Calculated properties

- near-interface Si dangling bond backed by three O, SiO2 on Si0.75Ge0.25(110) strained to Si, 4.3 Å into the amorphous SiO2 from interface 2, total charge 0, reaction: Si• + H2 → Si-H + H: RPBE (remark: one path at one site in one model; no saddle lies above both ends; the same calculation in HSE06 missed its lab check) energy of the transition state relative to the neutral dangling bond alone and H2 in the gas 0.93 eV
- Ge dangling bond back-bonded to two Ge and one O near the HfO2/Ge(001) interface, 0.4 Å into the Ge from interface 2, the lower (001) face of Ge against HfO2, total charge 0, reaction: Ge• + H2 → Ge-H + H: LC-ωPBE (remark: one path at one site in one model; the released atom ends up bonded, not free; not checked against measurements) energy of the transition state relative to the neutral dangling bond alone and H2 in the gas 0.85 eV, reaction energy from separated reactants to separated products 1.22 eV